Calculated properties

r²SCAN gives 4H-SiC (P63mc) with Ga on 1.56% of the C sites (7.6×10²⁰ cm⁻³) (periodic array of neutral dopants, site beside 4 Si (hexagonal), at the undoped r2SCAN lattice, site symmetry 3m, no spin-orbit coupling) (remark: not checked against measurements; another form is close in energy, and other methods may prefer it) an energy of the lowest majority-spin VBM-derived level relative to the undoped VBM of -0.132 eV, a spectral weight, lowest split VBM level (majority spin) of 79 %, a ΔE on doping, 2nd-lowest split VBM level (majority spin) of 0.933 eV and a majority-spin spectral weight of the second-lowest VBM sublevel of 17 %.
PBE0-D3(BJ)//ωB97X-D3(BJ) gives the gas-phase reaction MoCl5 + Si(OOH)(OSiH3)3 → Mo(OOSi(OSiH3)3)Cl4 + HCl (second reactant: a molecular model of a hydroperoxide; surface modeled: silica) (remark: not checked against measurements; the new group bends back onto the metal, which a surface may not allow) a ΔH of reaction at 298 K of -30.8 kJ/mol.
HSE06 ΔSCF on r²SCAN+rVV10 geometries predicts that a C atom (bonded to O and Co, and to O of the surface) of intact adsorbed CoCp(CO)2 on hydroxyl-covered monoclinic HfO2(-111) with OH densities of 2.3 nm⁻² (terminal) and 2.3 nm⁻² (bridging) (surface coverage 0.76 nm⁻²) (remark: its lab check passed, but had no case like this; a bond of the surface opens; less sure, as electrons probably drifted into a level that the hole pulls down) has a binding energy E_b of the carbon 1s level with respect to the vacuum level of the surface without adsorbates (calibrated to one measured line) of 292.62 eV.
RPBE + harmonic transition-state theory on rescaled r²SCAN geometries and vibrations gives sulfur hopping between interstitial positions in iridium (#225) (remark: not checked against measurements; the small cell strains the interstitial, raising its energy; the small cell strains the saddle, raising its energy; most of the impurity would be trapped at vacancies, so a measured diffusivity would be lower) a base-10 logarithm of the diffusivity D (m²/s) at 100 °C of -31.0, a base-10 logarithm of the diffusivity D (m²/s) at 400 °C of -19.9, a base-10 logarithm of the diffusivity D (m²/s) at 800 °C of -14.8, an apparent activation energy of the diffusion coefficient at 400 °C of 1.84 eV and a log10 D_0 (D_0 in m²/s, T = 400 °C) of -6.2.
r²SCAN predicts that amorphous InGaZnO4 of low density (5.24 g/cm³) (remark: a learned potential made the glass) has a fraction of gallium atoms in 4-fold coordination of 89 % and a fraction of gallium atoms in 5-fold coordination of 11 %.
optB88-vdW//rev-vdW-DF2 gives breakdown of CH3C(C)(CH3)NH2 already adsorbed on rhodium (111) into CH3C(CH3)NH2* and adsorbed C (remark: not checked against measurements) a reaction energy for separately adsorbed reactants and products of 0.31 eV.
r²SCAN gives hydrogen hopping between interstitial positions in copper (#225) (highest saddle point along the three-dimensional migration path, H with 3 Cu in its first coordination shell) a partial charge on hydrogen from Bader analysis of -0.24 e and a Bader atomic volume of hydrogen of 3.1 Å³.
r²SCAN gives two H sitting in one O vacancy of amorphous In-Ga oxide having In:Ga = 1:1 (E_F = E_C, with ½O2 and ½H2 as reference states) (remark: a learned potential made the glass; not checked against measurements) a σ of the defect formation energy E^f over all sampled sites for q = +2 of 0.31 eV and a σ of the defect formation energy E^f over all sampled sites for q = 0 of 0.21 eV.
HSE06 on r²SCAN geometries predicts that interstitial hydrogen at the 30° Shockley partial with an arsenic core in gallium monoarsenide (#216) (Burgers vector 1/6⟨112⟩, line along ⟨110⟩, glide plane (111), core structure: glide set, with its core atoms paired along the line, one defect per 16.0 Å of line) (remark: the same calculation in r2SCAN missed its lab check in Si; includes the potential of a charged line, which depends on the cell) has a defect–dislocation interaction energy at E_F = E_g/2 above the VBM, attraction counted as positive, charge -1 at the core and +1 in bulk of 1.34 eV and a binding energy to the dislocation in charge state -1 (positive = attractive) of 1.81 eV.
rev-vdW-DF2//r²SCAN+rVV10 predicts that the reaction O-H* + TiBr4 → O-TiBr3* + HBr (first ligand exchange) on α-cristobalite SiO2(101) with 4.9 single silanols per nm² (1.63 nm² cell) (remark: not checked against measurements) has an E(pre-reaction complex) − E(surface) − E(gas-phase reactant) of -0.58 eV, a reaction energy from separated reactants to separated products of -0.21 eV, a reaction energy ΔE_r before product desorption, referenced to the separated reactants of -0.59 eV and an E_des of the gas-phase product of 0.38 eV.
r²SCAN ΔSCF on r²SCAN+rVV10 geometries gives a C atom (bonded to 2 C and N) of intact adsorbed aniline on bare Si(100), with buckled dimers (p(2×2)) (coverage 0.85 per nm²) (remark: not checked against measurements) an initial-state part of the C 1s shift (relative to C bonded to N and 2 C in gaseous aniline) of 1.80 eV.
r²SCAN+rVV10//rev-vdW-DF2 gives the reaction AlCpCl* → Al(Cp)* + Cl* on Al/Sc-terminated Al3Sc(111) (remark: the same calculation in rev-vdW-DF2 missed its lab check) an E_a from the adsorbed reactant of 0.15 eV.
LAK ΔSCF on r²SCAN geometries predicts that an O atom (bonded to 1 Hf at 2.03 Å and 3 Ti at 2.12 to 2.15 Å; 3.1 Å from the defect's centre; 1.2 Å outside the electrode's outer plane that the polarization points towards) at Al on Hf's site (3.1 Å into the orthorhombic Hf0.5Zr0.5O2 from the electrode's outer plane that the polarization points towards) in a stack of orthorhombic Hf0.5Zr0.5O2 between TiN(111) electrodes with 5.6 more O per nm² (remark: atoms' shifts narrowly missed their lab check; one small model of the interface; the oxide has a head-to-head domain wall) has a XPS binding-energy shift of O 1s from the same atom's defect-free value of -0.51 eV.
a mean-field microkinetic model on r²SCAN+rVV10//rev-vdW-DF2 (worse than guessing on published processes) gives the RuCl4/H2O thermal ALD process for Ru on Ru(0001) (doses: 10 Pa for 2 s then 100 Pa for 10 s, with 5 s purges) (remark: this model missed its lab check; the precursor may be bound too weakly, as this method favours another spin; no growth of Ru, with solid RuO2 favoured; that may be false, as this functional puts deposition too far uphill) a net Ru growth per cycle at 300 °C of 0.00 atoms/nm².
rev-vdW-DF2 predicts that O_Se in free-standing puckered monolayer SnSe (remark: not checked against measurements) has a ΔH_f(q = 0) vs O2 gas and solid Se of -1.38 eV.
r²SCAN gives an O atom (bonded to 3 In and 1 Zn; 2.90 Å from the defect) at interstitial H (charge -1; as a hydroxyl; nearest metals Zn at 2.3 Å, Ga at 2.4 Å, Zn at 2.7 Å, In at 2.8 Å and Ga at 2.8 Å) in amorphous In-Ga-Zn oxide (In:Ga:Zn = 3:1:2) (remark: such values missed their lab check; a learned potential made the glass; it may ionize in a larger cell; metals trap two of the electrons, and in HSE06 such forms are almost never as stable as charge +1; includes a lasting rearrangement of the glass) a ¹⁷O quadrupole coupling constant (C_Q) of 1.66 MHz and a η_Q of 0.76.